Computed values

## Na₂MgI₂Br₂ (No. 65)
r2SCAN + spin-orbit coupling results
VB spin splitting: 0.00 meV
valence-band spin-splitting coefficient α: 0.00 eV Å
spin-orbit-induced spin splitting in the conduction band: 0.00 meV
coefficient α of the linear-in-k spin splitting in the conduction band: 0.00 eV Å

## C₁₅H₁₃BrCl₂N₂O₃ (No. 2)
r2SCAN + spin-orbit coupling results
VB spin splitting: 0.00 meV
valence-band spin-splitting coefficient α: 0.00 eV Å
spin-orbit-induced spin splitting in the conduction band: 0.00 meV
coefficient α of the linear-in-k spin splitting in the conduction band: 0.00 eV Å

## Ba₃BiP (No. 14)
r2SCAN + spin-orbit coupling results
VB spin splitting: 0.00 meV
valence-band spin-splitting coefficient α: 0.00 eV Å
spin-orbit-induced spin splitting in the conduction band: 0.00 meV
coefficient α of the linear-in-k spin splitting in the conduction band: 0.00 eV Å

## WO3 (P63cm)
r2SCAN + spin-orbit coupling results
VB spin splitting: 0.00 meV
spin-orbit-induced spin splitting in the conduction band: 210 meV
coefficient α of the linear-in-k spin splitting in the conduction band: 0.88 eV Å

## K₃Na₂TcO₆ (No. 12)
r2SCAN + spin-orbit coupling results
VB spin splitting: 0.00 meV
valence-band spin-splitting coefficient α: 0.00 eV Å
spin-orbit-induced spin splitting in the conduction band: 0.00 meV
coefficient α of the linear-in-k spin splitting in the conduction band: 0.00 eV Å

## C18H12F4I2N2 (P-1)
r2SCAN + spin-orbit coupling results
VB spin splitting: 0.00 meV
valence-band spin-splitting coefficient α: 0.00 eV Å
spin-orbit-induced spin splitting in the conduction band: 0.00 meV
coefficient α of the linear-in-k spin splitting in the conduction band: 0.00 eV Å

## C₈H₂Cl₅N (No. 11)
r2SCAN + spin-orbit coupling results
VB spin splitting: 0.00 meV
valence-band spin-splitting coefficient α: 0.00 eV Å
spin-orbit-induced spin splitting in the conduction band: 0.00 meV
coefficient α of the linear-in-k spin splitting in the conduction band: 0.00 eV Å

## SrSnB₂S₆ (No. 148)
r2SCAN + spin-orbit coupling results
VB spin splitting: 0.00 meV
valence-band spin-splitting coefficient α: 0.00 eV Å
spin-orbit-induced spin splitting in the conduction band: 0.00 meV
coefficient α of the linear-in-k spin splitting in the conduction band: 0.00 eV Å

## TlInF₄ (No. 15)
r2SCAN + spin-orbit coupling results
VB spin splitting: 0.00 meV
valence-band spin-splitting coefficient α: 0.00 eV Å
spin-orbit-induced spin splitting in the conduction band: 0.00 meV
coefficient α of the linear-in-k spin splitting in the conduction band: 0.00 eV Å

## C₈H₁₇Cl₄N₃O₄Sn (No. 46)
r2SCAN + spin-orbit coupling results
VB spin splitting: 3 meV
spin-orbit-induced spin splitting in the conduction band: 0.00 meV

## Na4AgCl5 (Immm)
r2SCAN + spin-orbit coupling results
VB spin splitting: 0.00 meV
valence-band spin-splitting coefficient α: 0.00 eV Å
spin-orbit-induced spin splitting in the conduction band: 0.00 meV
coefficient α of the linear-in-k spin splitting in the conduction band: 0.00 eV Å

## BaAgBSe3 (C2/m)
r2SCAN + spin-orbit coupling results
VB spin splitting: 0.00 meV
valence-band spin-splitting coefficient α: 0.00 eV Å
spin-orbit-induced spin splitting in the conduction band: 0.00 meV
coefficient α of the linear-in-k spin splitting in the conduction band: 0.00 eV Å

## BaPaTaO6 (P-31c)
r2SCAN + spin-orbit coupling results
VB spin splitting: 0.00 meV
valence-band spin-splitting coefficient α: 0.00 eV Å
spin-orbit-induced spin splitting in the conduction band: 0.00 meV
coefficient α of the linear-in-k spin splitting in the conduction band: 0.00 eV Å

## C₂₀H₂₄N₄O₈ (No. 2)
r2SCAN + spin-orbit coupling results
VB spin splitting: 0.00 meV
valence-band spin-splitting coefficient α: 0.00 eV Å
spin-orbit-induced spin splitting in the conduction band: 0.00 meV
coefficient α of the linear-in-k spin splitting in the conduction band: 0.00 eV Å

## NaTlZnF6 (P-31c)
r2SCAN + spin-orbit coupling results
VB spin splitting: 0.00 meV
valence-band spin-splitting coefficient α: 0.00 eV Å
spin-orbit-induced spin splitting in the conduction band: 0.00 meV
coefficient α of the linear-in-k spin splitting in the conduction band: 0.00 eV Å

## YCuS₂ (No. 14)
r2SCAN + spin-orbit coupling results
VB spin splitting: 0.00 meV
valence-band spin-splitting coefficient α: 0.00 eV Å
spin-orbit-induced spin splitting in the conduction band: 0.00 meV
coefficient α of the linear-in-k spin splitting in the conduction band: 0.00 eV Å

## MgNb₂Rh₃Sb₃ (No. 9)
r2SCAN + spin-orbit coupling results
VB spin splitting: 12 meV
spin-orbit-induced spin splitting in the conduction band: 0.00 meV
coefficient α of the linear-in-k spin splitting in the conduction band: 0.07 eV Å

## Rb₂LiAlBi₂ (No. 72)
r2SCAN + spin-orbit coupling results
VB spin splitting: 0.00 meV
valence-band spin-splitting coefficient α: 0.00 eV Å
spin-orbit-induced spin splitting in the conduction band: 0.00 meV
coefficient α of the linear-in-k spin splitting in the conduction band: 0.00 eV Å

## TaPtAl (No. 216)
r2SCAN + spin-orbit coupling results
VB spin splitting: 370 meV
spin-orbit-induced spin splitting in the conduction band: 7 meV
coefficient α of the linear-in-k spin splitting in the conduction band: 0.37 eV Å

## AcMgIO₆ (No. 149)
r2SCAN + spin-orbit coupling results
VB spin splitting: 110 meV
spin-orbit-induced spin splitting in the conduction band: 0.00 meV

## K₃LuGe₂O₇ (No. 194)
r2SCAN + spin-orbit coupling results
VB spin splitting: 0.00 meV
valence-band spin-splitting coefficient α: 0.00 eV Å
spin-orbit-induced spin splitting in the conduction band: 0.00 meV
coefficient α of the linear-in-k spin splitting in the conduction band: 0.00 eV Å

## beta-tricalcium dinitride
r2SCAN + spin-orbit coupling results
VB spin splitting: 0.00 meV
valence-band spin-splitting coefficient α: 0.00 eV Å
spin-orbit-induced spin splitting in the conduction band: 0.00 meV
coefficient α of the linear-in-k spin splitting in the conduction band: 0.00 eV Å

## C₃H₁₂Ag₂Br₂N₆S₃ (No. 13)
r2SCAN + spin-orbit coupling results
VB spin splitting: 0.00 meV
valence-band spin-splitting coefficient α: 0.00 eV Å
spin-orbit-induced spin splitting in the conduction band: 0.00 meV
coefficient α of the linear-in-k spin splitting in the conduction band: 0.00 eV Å

## lead(II) hexacyanoferrate(II) (Pb₂Fe(CN)₆) (No. 147)
r2SCAN + spin-orbit coupling results
VB spin splitting: 0.00 meV
valence-band spin-splitting coefficient α: 0.00 eV Å
spin-orbit-induced spin splitting in the conduction band: 0.00 meV
coefficient α of the linear-in-k spin splitting in the conduction band: 0.00 eV Å